DFT results

| Formula | Space group | Theory | Remark | Result |
|---|---|---|---|---|
| tetragonal Co₂AlSi | P4/mmm, tetragonal | DFT (r2SCAN) | - | volume-normalized absorption cross section of a small nanosphere in water (400–700 nm) 13 μm²/μm³; volume-normalized absorption cross section of a small nanosphere in water (700–1350 nm) 12 μm²/μm³ |
| monoclinic Rb₄AgAuAs₂ | C2/m, monoclinic | r²SCAN+rVV10 | - | formation energy per atom -0.53 eV per atom |
| FePd2Se6 | C2/m | r²SCAN+rVV10 | - | largest local spin moment inside an integration sphere 2.38 Bohr magnetons |
| monoclinic PbZnUO₅ | C2/c, monoclinic | DFT (r2SCAN) | - | CBM effective mass 20.00 m_e |
| rhombohedral germanium arsenide (GeAs) | R3̄m, rhombohedral | r²SCAN+rVV10 | - | volume-normalized absorption cross section of a small nanosphere in water (400–700 nm) 4.0 μm²/μm³; volume-normalized absorption cross section of a small nanosphere in water (700–1350 nm) 0.32 μm²/μm³ |
| tetragonal Y₂ZrSb₃ | I4/mmm, tetragonal | r²SCAN+rVV10 | metallic, and in good metals electrons carry most of the heat | B/G ratio 1.69; longitudinal wave velocity 4.63 km s⁻¹; shear-wave speed c_s 2.66 km s⁻¹; average elastic wave velocity v_m 2.96 km s⁻¹; θ_Debye 291 K; glass limit of κ_lat 0.61 W m⁻¹ K⁻¹ |
| Ba2MgHfS5 | Cmc21 | r²SCAN+rVV10 | - | per-atom electron population of the occupied Ba(5p) states 6.0; VBM-referenced center of mass of the occupied Ba 5p partial DOS -11.71 eV; per-atom electron population of the occupied Hf(5d) states 2.5; per-atom electron population of the occupied S(3p) states 5.1; VBM-referenced center of mass of the occupied S 3p partial DOS -1.71 eV |
| monoclinic Sr₃Ce₂HfAs₆ | C2/m, monoclinic | r²SCAN+rVV10 | - | energy separation between the two highest valence bands 0.00 eV |
| HfZr2Ir2PdAl3 | Amm2 | DFT (r2SCAN) | - | absolute value of eQV_zz/h at the zirconium nucleus 30.0 MHz; highest-frequency Zr NQR line 8.92 MHz; main component V_zz of the EFG tensor at Pd 8.05 ×10²¹ V/m²; Pd-site field-gradient asymmetry parameter 0.10; absolute value of eQV_zz/h at the palladium nucleus 129 MHz; highest-frequency Pd NQR line 38.5 MHz |
| LaFeSn | P4/nmm | DFT (r2SCAN) | - | per-atom electron population of the occupied Sn(5s) states 1.4; barycentre of the filled part of the Sn 5s band referenced to the Fermi energy -7.70 eV; per-atom electron population of the occupied Sn(5p) states 3.2; barycentre of the filled part of the Sn 5p band referenced to the Fermi energy -2.35 eV |
| monoclinic Na₃SmDy₂S₆ | C2/m, monoclinic | DFT (r2SCAN) | - | hole mass along the b-axis 0.94 m_e; hole eff. mass (a direction) 0.96 m_e; out-of-plane hole effective mass (⊥ ab) 1.9 m_e |
| orthorhombic HfCuB | Cmcm, orthorhombic | DFT (r2SCAN) | - | elastic constant C44 78.8 GPa; elastic constant C55 197 GPa; elastic constant C66 117 GPa |